formula, case, functional, remark, result
amorphous gallium-zinc oxide (1:5 Ga:Zn), "Zn atom (bonded to 4 O; to 3 O without the defect; 2.52 Å from the defect) at interstitial H (charge -1; as a hydroxyl; nearest metals Zn at 2.3 Å, Zn at 2.4 Å, Ga at 2.5 Å, Zn at 2.5 Å and Zn at 2.6 Å)", r2SCAN, "such values missed their lab check; a learned potential made the glass; it may ionize in a larger cell; metals trap two of the electrons, and in HSE06 such forms are almost never as stable as charge +1; includes a lasting rearrangement of the glass; the sign means little, as η is near 1", electric quadrupole interaction constant C_Q(⁶⁷Zn) -28.3 MHz; quadrupolar asymmetry 0.99
amorphous InGaZnO4, "Zn atom (bonded to 4 O; 3.94 Å from the defect) at an O vacancy (charge 0; the missing O was bonded to 2 In, 1 Ga and 1 Zn; nearest metals In at 2.1 Å, Zn at 2.2 Å, In at 2.3 Å, Ga at 2.4 Å and Zn at 3.3 Å)", HSE06 on r2SCAN geometries, such values missed their lab check; a learned potential made the glass, electric quadrupole interaction constant C_Q(⁶⁷Zn) 31.9 MHz
amorphous In-Zn oxide (In:Zn = 1:3), "Zn atom (bonded to 4 O; 3.32 Å from the defect) at an O vacancy (charge +2; the missing O was bonded to 1 In and 4 Zn; nearest metals Zn at 2.0 Å, Zn at 2.0 Å, In at 2.3 Å, Zn at 2.8 Å and Zn at 2.9 Å)", LAK on r2SCAN geometries, such values missed their lab check; a learned potential made the glass, electric quadrupole interaction constant C_Q(⁶⁷Zn) -15.0 MHz
amorphous indium gallium zinc oxide with an atomic ratio of In:Ga:Zn = 1:3:2, "Zn atom (bonded to 4 O; to 5 O without the defect; 2.59 Å from the defect) at an O vacancy (charge 0; the missing O was bonded to 2 In, 1 Ga and 1 Zn; nearest metals In at 1.4 Å, Ga at 1.6 Å, In at 2.5 Å, Zn at 2.6 Å and Ga at 3.7 Å)", LAK on r2SCAN geometries, such values missed their lab check; a learned potential made the glass, electric quadrupole interaction constant C_Q(⁶⁷Zn) 26.2 MHz
amorphous gallium-zinc oxide (1:2 Ga:Zn), "Zn atom (bonded to 4 O at 1.88 to 2.01 Å), pristine, quenched model 1", HSE06 on r2SCAN geometries, such values missed their lab check; a learned potential made the glass, electric quadrupole interaction constant C_Q(⁶⁷Zn) -22.4 MHz
amorphous indium gallium zinc oxide with an atomic ratio of In:Ga:Zn = 1:1:2, "Zn atom (bonded to 4 O; 3.48 Å from the defect) at interstitial H (charge -1; as H on metal; nearest metals Ga at 1.7 Å, In at 1.9 Å, Zn at 2.7 Å, In at 3.1 Å and Zn at 3.2 Å)", HSE06 on r2SCAN geometries, such values missed their lab check; a learned potential made the glass; usually not the lowest form at this charge, electric quadrupole interaction constant C_Q(⁶⁷Zn) -21.7 MHz
amorphous indium gallium zinc oxide with an atomic ratio of In:Ga:Zn = 1:3:6, "Zn atom (bonded to 4 O; 3.91 Å from the defect) at an O vacancy holding two H (charge +2; as one H on metal and a hydroxyl; the missing O was bonded to 1 In, 1 Ga and 2 Zn; nearest metals Ga at 1.9 Å, Zn at 2.0 Å, Zn at 2.2 Å, In at 3.1 Å and Ga at 3.5 Å)", HSE06 on r2SCAN geometries, such values missed their lab check; a learned potential made the glass, electric quadrupole interaction constant C_Q(⁶⁷Zn) 18.9 MHz
amorphous indium gallium zinc oxide with an atomic ratio of In:Ga:Zn = 1:1:4, "Zn atom (bonded to 4 O; 3.20 Å from the defect) at an O vacancy (charge +2; the missing O was bonded to 1 In and 3 Zn; nearest metals In at 2.0 Å, Zn at 2.4 Å, Zn at 2.4 Å, Zn at 2.5 Å and Zn at 3.1 Å)", r2SCAN, such values missed their lab check; a learned potential made the glass, electric quadrupole interaction constant C_Q(⁶⁷Zn) 31.7 MHz; quadrupolar asymmetry 0.17
amorphous Ga-Zn oxide (Ga:Zn = 1:1), "Zn atom (bonded to 4 O; 3.68 Å from the defect) at an O vacancy holding two H (charge 0; as two H on metals; the missing O was bonded to 2 Ga and 2 Zn; nearest metals Ga at 1.9 Å, Zn at 2.3 Å, Zn at 2.7 Å, Zn at 3.0 Å and Ga at 3.0 Å)", HSE06 on r2SCAN geometries, "such values missed their lab check; a learned potential made the glass; the sign means little, as η is near 1", electric quadrupole interaction constant C_Q(⁶⁷Zn) 14.8 MHz
amorphous indium gallium zinc oxide with an atomic ratio of In:Ga:Zn = 5:1:6, "Zn atom (bonded to 3 O; to 4 O without the defect; 1.83 Å from the defect) at an O vacancy (charge 0; the missing O was bonded to 1 In and 3 Zn; nearest metals In at 1.5 Å, Zn at 1.8 Å, Zn at 1.9 Å, Zn at 2.6 Å and Zn at 3.0 Å)", LAK on r2SCAN geometries, such values missed their lab check; a learned potential made the glass, electric quadrupole interaction constant C_Q(⁶⁷Zn) 17.1 MHz
amorphous In-Zn oxide (In:Zn = 1:1), "Zn atom (bonded to 4 O at 1.95 to 2.04 Å) (the lower in coupling of 2 such), defect-free, quenched sample 1", r2SCAN with semicore states, such values missed their lab check; a learned potential made the glass, electric quadrupole interaction constant C_Q(⁶⁷Zn) 11.2 MHz
amorphous In-Ga-Zn oxide (In:Ga:Zn = 5:1:3), "Zn atom (bonded to 4 O; 2.74 Å from the defect) at an O vacancy (charge 0; the missing O was bonded to 2 In and 2 Zn; nearest metals Zn at 1.7 Å, Zn at 1.8 Å, In at 2.4 Å, In at 2.7 Å and Zn at 2.7 Å)", r2SCAN, such values missed their lab check; a learned potential made the glass, electric quadrupole interaction constant C_Q(⁶⁷Zn) 24.5 MHz; quadrupolar asymmetry 0.15